Formula  Space group  System  Method  Remark  Overall energy of reaction per atom etched [eV]
NiCl2 (bulk)  R-3m  etch reaction NiCl2(s) + 2 Htfac(g) → Ni(tfac)2(g) + 2 HCl(g) (tfac = trifluoroacetylacetonate)  RPBE//r²SCAN+rVV10  only r2SCAN+rVV10 has a lab check's verdict; another spin state is close in energy  0.55
fluorinated (-111) facet of m-HfO2 carrying 18.3 F per square nanometre  -  reaction Hf* + 4 F* + 2 Hdmae(g) → Hf vacancy + HfF2(dmae)2(g) + 2 HF(g) (dmae = 2-dimethylaminoethoxide) at a top Hf atom (originally bonded to already come out onto the surface, 6.3 Å from its site, and has 6 F), 1.31 nm² cell of a rebuilt version of the surface  ωB97M-V//r²SCAN+rVV10  r2SCAN+rVV10 missed its lab check on which materials etch; the last uptake includes an O atom's return to its site; the surface has many rebuilt forms, and lower ones may exist; the surface is metastable, as it has a lower form  2.47
BaF2(111)  -  reaction Ba* + 2 F* + Sn(acac)2(g) → Ba vacancy + BaF(acac)(g) + SnF(acac)(g) at a top Ba atom (originally bonded to 7 F), 1.48 nm² cell  rev-vdW-DF2//r²SCAN+rVV10  r2SCAN+rVV10 missed its lab check on which materials etch  5.03
LaF3(0001)  -  reaction La* + 3 F* + 3 HCOOH(g) → La vacancy + La(HCOO)3(g) + 3 HF(g) at a top La atom (originally bonded to 9 F), 1.33 nm² cell  RPBE//r²SCAN+rVV10  r2SCAN+rVV10 missed its lab check on which materials etch  3.34
fluorinated (-111) facet of m-ZrO2 carrying 18.0 F per square nanometre  -  reaction Zr* + 4 F* + 3 HBr(g) → Zr vacancy + ZrFBr3(g) + 3 HF(g) at a top Zr atom (originally bonded to already come out onto the surface, 6.4 Å from its site, and has 6 F), 1.33 nm² cell of a rebuilt version of the surface  ωB97M-V//r²SCAN+rVV10  r2SCAN+rVV10 missed its lab check on which materials etch; the surface has many rebuilt forms, and lower ones may exist; the surface is metastable, as it has a lower form  3.18
CaF2 (111) surface  -  reaction Ca* + 2 F* + 2 Hacac(g) → Ca vacancy + Ca(acac)2(g) + 2 HF(g) at a top Ca atom (originally bonded to 7 F), surface unit cell of 1.52 nm²  HSE06-D3(BJ)//r²SCAN+rVV10  r2SCAN+rVV10 missed its lab check on which materials etch  5.19
MgCl2 (bulk)  R-3m  etch reaction MgCl2(s) + CH4(g) → MgCl(CH3)(g) + HCl(g)  ωB97M-V//r²SCAN+rVV10  only r2SCAN+rVV10 has a lab check's verdict  4.87
SnF4 (bulk)  I4/mmm  etch reaction SnF4(s) + 3 HCl(g) → SnFCl3(g) + 3 HF(g)  ωB97M-V//r²SCAN+rVV10  only r2SCAN+rVV10 has a lab check's verdict  0.74
bare bixbyite In2O3(111)  -  reaction In* + 3 HCl(g) + THF(g) → In vacancy holding 3 H + InCl3(THF)(g) at a top In atom (originally bonded to 5 O), 1.78 nm² cell  RPBE//r²SCAN+rVV10  not checked against measurements; the last uptake includes an O atom's return to its site  -2.12
δ-phase ZnCl2(100)  -  reaction Zn* + 2 Cl* + 2 Hacac(g) → Zn vacancy + Zn(acac)2(g) + 2 HCl(g) at a top Zn atom (originally bonded to 4 Cl), surface unit cell of 1.82 nm²  RPBE//r²SCAN+rVV10  r2SCAN+rVV10 missed its lab check on which materials etch  1.86
HfF4(100) with one added HfF4 unit  -  reaction Hf* + 4 F* + CH4(g) → HfF3(CH3)(g) + HF(g) at the added Hf atom (originally bonded to 6 F), 1.52 nm² cell  ωB97M-V//r²SCAN+rVV10  r2SCAN+rVV10 missed its lab check on which materials etch  4.37
HfF4 (100) surface  -  reaction Hf* + 4 F* + 3 SiI4(g) → Hf vacancy + HfFI3(g) + 3 SiFI3(g) at a top Hf atom (originally bonded to 6 F), surface unit cell of 1.52 nm²  RPBE//r²SCAN+rVV10  r2SCAN+rVV10 missed its lab check on which materials etch  0.45